First-principles data

* ScGaTe3 (P3m1): r2SCAN+D4 crystallographic density Dx 5.32 g/cm^3, signed distance to the hull of all other phases (positive above) 14 meV per atom
* ThIr2Si2 (P4/nmm), temperature: 1200: PET-MAD mean CLTE, 300 K to 1200 K (MD, universal potential) 8.6 ppm/K, difference between the highest and lowest axial thermal expansion coefficients over 300–1200 K from molecular dynamics with a universal machine-learning potential 2.3 ppm/K
* SiCl3F (Pnma): r2SCAN+D4 volume per atom 26.9 Å^3/atom
* BaCdS2 (Pnma), gap: G0W0, wavelength: 589, thickness: 500: r2SCAN+rVV10 with independent particles and G0W0's gap, at long wavelengths index of refraction n(λ → ∞) at the independent-particle level 2.29, long-wavelength birefringence in the independent-particle approximation 0.010
* Na3NbO4 (trisodium niobate) (P2/c): DFT (PBE) total magnetic moment per atom 0.00 Bohr magnetons per atom
* BaCd2Sb2 (P-3m1): r2SCANh theoretical minimum direct band gap 0.65 eV, crystallographic density Dx 6.16 g/cm^3
* FeS2O6F2 (C2): PBEsol+U+V (U and V by linear response) maximum local magnetic moment (PBEsol+U+V) 3.50 Bohr magnetons
* KAlGe3O8 (P-3m1): r2SCAN+rVV10 enthalpy of formation -2.15 eV/atom
* CoF3 (cobaltic fluoride) (I4/mcm), transition: Néel: r2SCAN+U fit to orders, Monte Carlo Néel temperature from energy mapping 552 K [measured: CoF3 (R-3c): Néel temperature 460 K (Mössbauer spectroscopy)]
* Pt7Cu (Fm-3m): DFT (PBE) theoretical electronic band gap 0.00 eV
* Cs2LiAsS4 (Fddd): r2SCAN+rVV10 crystallographic density Dx 3.24 g/cm^3, E_coh per atom 3.40 eV/atom
* Rb3CrF6 (Fm-3m): r2SCAN+U enthalpy of formation -3.09 eV/atom
* Mg2MnH7 (Fmm2): r2SCAN meta-GGA total magnetic moment per atom 0.00 Bohr magnetons per atom
* RbGdPt4 (F-43m): r2SCAN meta-GGA enthalpy of formation -0.62 eV/atom
* BaCo2Ga4 (Cmmm): r2SCAN meta-GGA volume per atom 20.2 Å^3/atom
* LiAg2VO4 (I-42m): HSE06 hybrid DFT theoretical minimum direct band gap 3.18 eV